Calculations on HfNbSi₂C₄ (space group #156) (1 + 1 superlattice) with PET-OMat-S (machine-learned potential) yield an atomic volume of 13 Å^3/atom.
With MACE-MPA-0 (machine-learned potential), we obtain for AlInB2N4 (space group P3m1) (1 + 1 superlattice) an atomic volume of 9 Å^3/atom.
With PBE, we obtain for LuZr (space group #187) (1 + 1 superlattice) an electronic density of states near the Fermi level (within about 0.4 eV) of 1.303 states/eV per atom.
With PET-MAD-S 1.6 (machine-learned potential), we obtain for CuAgAl₂Se₄ (space group #82) (1 + 1 superlattice) an atomic volume of 23 Å^3/atom.
With mBJ, we obtain for Sr₂Ca₂As₂O (space group #139) (1 + 1 superlattice) a directional harmonic mean hole mass ⟨1/m_h*⟩⁻¹ of 0.479 m_0.
Calculations on a 2D slab of cobalt dioxide (CoO₂) (two layers, turned 180°, O over O) with HSE03 yield a net magnetic moment μ of 0.3 μ_B/atom.
With PBE, we obtain for rock-salt cesium chloride an electron effective mass of 0.43 m_0.
With PET-OMat-S+D3(BJ) (machine-learned potential), we obtain for a 2D slab of CdSc₂Se₄ (two layers, parallel, Se over Se) a bilayer E_bind per unit area of 0.194 J/m².
Calculations on CsLaHf₂O₆ (space group #38) with PBE yield an electron effective mass of 0.76 m_0.
Calculations on a 2D slab of indium monotelluride (InTe) (two layers, parallel, Te over Te) with r2SCAN+D3(BJ) yield a bilayer E_bind per unit area of 0.136 J/m².
Calculations on Al₃PSbAs (space group #25) (1 + 1 superlattice) with MACE-MPA-0 (machine-learned potential) yield a Hill shear modulus of 34.42 GPa, a Young's modulus E in the Hill approximation of 89.35 GPa, a Poisson's ratio (Voigt–Reuss–Hill average) of 0.298, an empirically estimated Vickers hardness of 5.197 GPa, a v_L (polycrystal) of 5.818 km/s and an isotropic aggregate V_S of 3.120 km/s.
With r2SCAN, we obtain for CuAu-I-type GaSb₀.₅As₀.₅ (1 + 1 superlattice) a Hill shear modulus of 39.68 GPa, a Young's modulus E in the Hill approximation of 97.99 GPa, a Poisson's ratio (Voigt–Reuss–Hill average) of 0.235, an empirically estimated Vickers hardness of 5.992 GPa, a v_L (polycrystal) of 4.597 km/s and an isotropic aggregate V_S of 2.707 km/s.